{"compound": "O dangling bond with a single Si back-bond near the SiO2/Si(110) interface", "system": "5.7 Å into the amorphous SiO2 from interface 1, total charge 0, reaction: O-H + H′2 → O-H′ + HH′", "method": "DFT (r2SCAN)", "remark": "one path at one site in one model; only H's modes are counted; the same calculation in HSE06 missed its lab check", "ΔE_ZPE‡ (forward, H) [eV]": -0.047, "ZPE correction to the forward barrier (D) [eV]": -0.033, "change in reverse barrier height due to zero-point energy, H case [eV]": -0.044, "ZPE correction to the reverse activation energy (D) [eV]": -0.031, "ZPE correction to the reaction energy (H) [eV]": -0.003, "ΔZPE of reaction for D [eV]": -0.002}
{"compound": "near-interface O dangling bond back-bonded to two Hf for amorphous HfO2 on monolayer MoS2", "system": "1.2 Å into the amorphous HfO2 from interface 1, total charge 0, reaction: O-H → bare O + H on a nearby anion", "method": "r2SCAN+rVV10", "remark": "one path at one site in one model; only H's modes are counted; not checked against measurements", "ΔE_ZPE‡ (forward, H) [eV]": -0.115, "ZPE correction to the forward barrier (D) [eV]": -0.082, "change in reverse barrier height due to zero-point energy, H case [eV]": -0.129, "ZPE correction to the reverse activation energy (D) [eV]": -0.091, "ZPE correction to the reaction energy (H) [eV]": 0.013, "ΔZPE of reaction for D [eV]": 0.009}
{"compound": "regular Si-O bond near the interface of HfO2/SiO2 on Si0.75Ge0.25(001) strained to Si", "system": "0.5 Å into the amorphous SiO2 from interface 1, the upper (001) face of Si0.75Ge0.25 against SiO2, total charge 0, reaction: Si-O + HCl → Si-Cl + H-O", "method": "DFT (r2SCAN)", "remark": "one path at one site in one model; only H's modes are counted, with one too many at the saddle; not checked against measurements", "ΔE_ZPE‡ (forward, H) [eV]": 0.048, "ZPE correction to the forward barrier (D) [eV]": 0.034, "change in reverse barrier height due to zero-point energy, H case [eV]": -0.039, "ZPE correction to the reverse activation energy (D) [eV]": -0.027, "ZPE correction to the reaction energy (H) [eV]": 0.086, "ΔZPE of reaction for D [eV]": 0.061}